* MgAu₅P (P4/mmm): WC (remark: doubtful: it includes the strain energy of another functional's geometry) formation energy -0.1 eV per atom
* ordered CdS₀.₂₅Se₀.₅Te₀.₂₅ (P4̄m2), uniaxial strain ∥ [001]: -1%: r²SCAN electron effective mass 0.10 electron masses
* Mg₂PbGeO₄ (Cm): PBEsol+D3(BJ) theoretical band gap 1.5 eV
* C₃H₉ClSn (P2₁/m): LDA theoretical band gap 4.9 eV
* Sc₂CrAuC (Cmmm), 120-degree spiral spin configuration: PBEsol (remark: doubtful) energy relative to the parallel start 18.23 meV per Cr atom
* Fe₅CoNi (R3m), biaxially strained by +4.5% in the (101̄0) plane: PBEsol+DMFT largest instantaneous moment of a d shell 2.252 μB, mass enhancement of the quasiparticles 2.865
* Cu₆CoNi (P6̄m2): MACE-MPA-0 (machine-learned potential) formation energy 0.0 eV per atom
* In₃GaAl₂PN₅ (Cm): PET-MAD-S 1.6 (machine-learned potential) formation energy -0.5 eV per atom